DFT results

(NH4)2Cu(PO3F)2·2H2O (C2/m) was studied in r²SCAN+rVV10, where its hole effective mass along c equals 8.2 m_0 and its hole effective mass along b equals 41 m_0.
Within r²SCAN+U, V3CrNa4O8 (C2/m) is found to have a hole effective mass at 8° from the a axis of 1.8 m_0, a hole effective mass along b of 4.9 m_0 and a hole effective mass at 8 degrees from the direction perpendicular to the ab plane of 12 m_0.
Within r²SCAN+rVV10, Pr(HPO3)(H2PO2)·2H2O (P212121) is found to have a hole effective mass along b of 1.3 m_0 and a hole effective mass along the a axis of 5.6 m_0.
ThCdRb2S4 (P2/m) was studied in r²SCAN+rVV10, where its hole effective mass along b equals 0.48 m_0, its hole effective mass at 7° from the a* axis equals 2.0 m_0 and its hole effective mass at 7 degrees from the crystallographic c direction equals 5.7 m_0.
CoLa2Ba2Te2O12 (R-3) was studied in r²SCAN+U, where its valence-band hole effective mass within the ab plane equals 5.6 m_0.
calcium zinc oxysulfide (CaZnOS) (Cmc2_1) was studied in DFT (r2SCAN), where its hole effective mass along the a axis equals 0.29 m_0, its hole effective mass along b equals 1.5 m_0 and its hole effective mass along c equals 2.8 m_0.
MoHf3Ca3N8 (R-3m) was studied in DFT (r2SCAN), where its valence-band hole effective mass within the ab plane equals 0.37 m_0 and its hole effective mass along c equals 2.2 m_0.
Within DFT (r2SCAN), NaH3As2O7 (C2/m) is found to have an effective mass of holes in a direction inclined at 6° to [10−1] of 2.9 m_0, a hole effective mass at 27 degrees from the direction perpendicular to the ab plane of 11 m_0 and a hole effective mass along b of 18 m_0.
Ga4MnZnSe8 (C2) was studied in r²SCAN+rVV10, where its hole effective mass along b equals 1.6 m_0, its hole effective mass at 16° from the a* axis equals 2.3 m_0 and its hole effective mass at 16 degrees from the crystallographic c direction equals 3.1 m_0.
Within DFT (r2SCAN), AlLa9Ge3S21 (R3) is found to have a valence-band hole effective mass within the ab plane of 2.8 m_0 and a hole effective mass along c of 1.3 m_0.
ScBa3P3 (P2_1/c) was studied in r²SCAN+rVV10, where its mh* normal to the bc plane equals 1.4 m_0, its hole effective mass along b equals 3.2 m_0 and its hole effective mass along c equals 6.5 m_0.
Within r²SCAN+rVV10, Cd2PoSe (P-4m2) is found to have a valence-band hole effective mass within the ab plane of 0.40 m_0 and a hole effective mass along c of 0.75 m_0.
Within DFT (r2SCAN), Zn2YNaF8 (I422) is found to have a valence-band hole effective mass within the ab plane of 8.3 m_0 and a hole effective mass along c of 1.7 m_0.
Within r²SCAN+U+rVV10, Fe2CdTlCl8 (P1) is found to have an effective mass of holes in a direction inclined at 2° to [1−10] of 6.2 m_0.
Cu2TeSeS2 (Cmc2_1) was studied in DFT (r2SCAN), where its hole effective mass along c equals 0.57 m_0, its hole effective mass along b equals 0.99 m_0 and its hole effective mass along the a axis equals 1.8 m_0.
Within DFT (r2SCAN), K2PtC4N4Cl2 (P2_1/c) is found to have a hole effective mass along c of 2.2 m_0 and a hole effective mass along b of 3.1 m_0.